r2SCAN meta-GGA gives hydrogen interstitial (H_i) in amorphous In-Ta oxide with In:Ta = 5:1 (-1 charge state, OH with O bonded to In×3 (2.13/2.21/2.34 Å), d(H···O) = 2.11 Å to the next O) (remark: a learned potential made the glass; this method's wavenumbers just missed their lab check) a harmonic O-H stretch wavenumber of 3691 cm-1, a O-H bond length of 0.969 Å and a Bader charge of H of 0.61 e.

r2SCAN meta-GGA predicts that interstitial H in amorphous In-Ge oxide (In:Ge = 5:1) (charge +1, as a hydroxyl whose O is bonded to In at 2.20 Å, In at 2.26 Å, In at 2.31 Å, with the next O 1.69 Å from H) (remark: a learned potential made the glass; this method's wavenumbers just missed their lab check) has a harmonic O-H stretch wavenumber of 3220 cm-1, a O-H bond length of 0.990 Å and a Bader charge of H of 0.61 e.